First-principles data

| Crystal | Symmetry | Case | Functional | Result |
|---|---|---|---|---|
| BaCe(AsO4)2 | P-3 | - | DFT (r2SCAN) | n(As 4s) per atom summed over filled states 0.5; occupied As 4s band centre relative to the VBM -7.74 eV; n(As 4p) per atom summed over filled states 1.2; occupied As 4p band centre relative to the VBM -4.24 eV; n(O 2p) per atom summed over filled states 4.9; occupied O 2p band centre relative to the VBM -1.98 eV |
| K2LaNpO6 | Fm-3m | 237Np Mössbauer spectrum | DFT (r2SCAN) | Np isomer shift relative to NpAl₂ -84 mm/s; e²qQ for Np 0.00 mm/s |
| ordered Hf₀.₅Ti₀.₅Rh | P4/mmm | - | DFT (r2SCAN) | imaginary part of the interband dielectric function at 3 eV 15; imaginary part of the interband dielectric function at 5 eV 17 |
| Ba₂MgHfSe₅ | Cmc2₁ | - | r2SCAN+rVV10 | electron effective mass for density of states calculations 0.83 m0; conduction band effective density of states N_c at 300 K 1.9e+19 cm^-3; energy distance from the lowest conduction band to the next 0.19 eV; hole effective mass 1.4 m0; m_h* (DOS) 1.5 m0; effective valence band density of states (300 K) 4.7e+19 cm^-3 |
| TlAg₂VCl₆ | P1 | - | r2SCAN+U+rVV10 | conduction-band effective mass 3.80 m0 |
| TlNpTiCl₆ | P-31c | - | r2SCAN+U | electric field gradient V_zz at Tl -3.67 ×10²¹ V/m²; Tl-site field-gradient asymmetry parameter 0.21; electric field gradient V_zz at Ti 4.37 ×10²¹ V/m²; Ti-site field-gradient asymmetry parameter 0.01; abs(C_Q) for Ti 26.1 MHz; highest ν_NQR(Ti) 5.59 MHz |
| tungsten pentafluoride | C2/c | - | r2SCAN+U+rVV10 | average W Bader charge 3.18 e; average F Bader charge -0.64 e |
| Dy₂Fe₁₇C₃ | R-3m | - | DFT (r2SCAN) | ΔE_f -0.06 eV per atom |
| La₃NiIr₂Sn₃ | P-62m | - | DFT (r2SCAN) | average La Bader charge 1.44 e; average Ni Bader charge -0.63 e; average Ir Bader charge -1.56 e; average Sn Bader charge -0.19 e |
| bismuth octaborate | P-1 | - | DFT (r2SCAN) | bulk modulus B_0 31 GPa |
| YTaPt₆ | P4/mmm | - | DFT (r2SCAN) | ρλ along the worst axis 75.7 ×10⁻¹⁶ Ω m² |
| NbPd₈Cu₂ | C2/m | - | DFT (r2SCAN) | orbital-resolved DOS at E_F for Nb 4d (eV⁻¹ per Nb atom) 0.92; orbital-resolved DOS at E_F for Pd 4d (eV⁻¹ per Pd atom) 0.27; orbital-resolved DOS at E_F for Cu 3d (eV⁻¹ per Cu atom) 0.14 |
| La5Cu2Ga3Al15 | I4mm | - | DFT (r2SCAN) | real part of the relative permittivity at 633 nm -5.7; absorptive part ε_2 of the complex permittivity for 633 nm light 26 |
| tricopper silicide | Pm-3m | - | DFT (r2SCAN) | n(Cu 3d) per atom summed over filled states 9.7; barycentre of the filled part of the Cu 3d band referenced to the Fermi energy -3.72 eV; n(Si 3p) per atom summed over filled states 3.4; barycentre of the filled part of the Si 3p band referenced to the Fermi energy -4.50 eV |
| Tl2O3 | R-3c | - | DFT (r2SCAN) | orbital-resolved DOS at E_F for Tl 6s (eV⁻¹ per Tl atom) 0.00; orbital-resolved DOS at E_F for Tl 6p (eV⁻¹ per Tl atom) 0.001; orbital-resolved DOS at E_F for O 2p (eV⁻¹ per O atom) 0.068 |
| RuOF | P4₂/m | - | DFT (r2SCAN) | cell volume per atom 11.5 A^3/atom |
| Sc₄TeS₂ | Cmcm | - | DFT (r2SCAN) | 450 nm reflectance 42 %; 550 nm reflectance 52 %; 633 nm reflectance 55 %; 650 nm reflectance 56 % |
| V₇Au | Pm-3 | - | DFT (r2SCAN) | electric field gradient V_zz at Au 0.00 ×10²¹ V/m² |
| Mg₂CuIn | I4/mmm | - | DFT (r2SCAN) | cell volume per atom 18.7 A^3/atom |
| ScPdCuSi₂ | I-4m2 | - | DFT (r2SCAN) | nearest-neighbour Si–Si distance 2.27 angstrom; closest Cu–Si contact distance 2.40 angstrom; closest Pd–Si contact distance 2.40 angstrom; closest Sc–Si contact distance 2.97 angstrom |
| CsAg₂MoCl₈ | P-1 | - | hybrid DFT (HSE06) | calculated E_g 0.00 eV |
| Mn₂(SO₄)(OH)₂ | C2/c | - | r2SCAN+U | second-order elastic constant C46 3.5 GPa |
| Sr₆GaSi₂ | Immm | - | DFT (r2SCAN) | magnetic moment 0.18 Bohr magnetons per atom |
| Zr5Rh6Zn | Immm | - | DFT (r2SCAN) | calculated E_g 0.00 eV |